{"formula": "α-cristobalite SiO₂(101) slab with single (Q3) silanols at a coverage of 4.9 nm⁻²", "case": "adsorbed product of the step O-AlMe2* + N2O → O-AlMe(OMe)* + N2 (earlier: AlMe3 monomer binds at O-H and loses Me as CH4), adsorbate coverage of 0.61 per nm²", "xc": "r2SCAN on r2SCAN+rVV10 geometries", "remark": "the product may have lower forms", "adsorbate-induced VL shift vs. the surface before adsorption [eV]": -0.09}
{"formula": "hydroxylated (1̄11) face of monoclinic-phase ZrO₂ bearing 4.5 bridging OH groups per square nanometer", "case": "adsorbed product of the step O-Hf(NMe2)3* + H2O → O-Hf(NMe2)2(OH)* + HNMe2 (earlier: Hf(NMe2)4 binds at O-H and loses NMe2 as HNMe2), adsorbate coverage of 0.75 per nm²", "xc": "r2SCAN on r2SCAN+rVV10 geometries", "remark": "the product may have lower forms", "adsorbate-induced VL shift vs. the surface before adsorption [eV]": -0.21}
{"formula": "hydroxylated wurtzite ZnO(0001), with 5.6 bridging OH per nm²", "case": "intact adsorbed HfCl4, coverage 0.92 per nm²", "xc": "r2SCAN on r2SCAN+rVV10 geometries", "remark": "the slab has an unscreened polarization field; a bond of the surface opens", "adsorbate-induced VL shift vs. the surface before adsorption [eV]": 1.96}
{"formula": "clean α-Al₂O₃(11̄02) slab", "case": "intact adsorbed acetic acid, adsorbate coverage of 0.82 per nm²", "xc": "r2SCAN on r2SCAN+rVV10 geometries", "remark": "at best metastable, as a reacted form is lower", "adsorbate-induced VL shift vs. the surface before adsorption [eV]": -0.21}
{"formula": "hydroxylated m-HfO₂(1̄11) with terminal and bridging OH coverages of 2.3 and 2.3 nm⁻²", "case": "adsorbed product of the step O-H* + O-Zr(NMe2)3* → (O)2Zr(NMe2)2* + HNMe2 (earlier: Zr(NMe2)4 binds at O-H and loses NMe2 as HNMe2), adsorbate coverage of 0.76 per nm²", "xc": "r2SCAN on r2SCAN+rVV10 geometries", "remark": "the product may have lower forms", "adsorbate-induced VL shift vs. the surface before adsorption [eV]": -0.38}
{"formula": "Si(100)-(2×1):F with F–Si–Si–F dimers", "case": "reacted trisilylamine (split into FH8NSi3 (with F from the slab, with no bond to the surface) and H (on Si)), adsorbate coverage of 0.85 per nm²", "xc": "r2SCAN on r2SCAN+rVV10 geometries", "remark": "other products may be lower", "adsorbate-induced VL shift vs. the surface before adsorption [eV]": -0.67}